First-principles data

HgZn3Se4 (P3m1), (11-20) surface plane, film thickness 8.1 Å by PET-OMAD-S (machine-learned potential) -> E_surf 0.25 J/m^2
Ag2Al (P21/m), (010) surface plane, film thickness 10.4 Å by EAM (force field) -> E_surf 1.11 J/m^2
Ti5In4Al (P4/mmm), (101) surface, 5.8 Å film by HSE06 (remark: doubtful: it includes the strain energy of another functional's geometry) -> E_surf 1.77 J/m^2
VTaO4 (P21/c), (010) surface plane, film thickness 4.7 Å by r2SCAN -> E_surf 1.25 J/m^2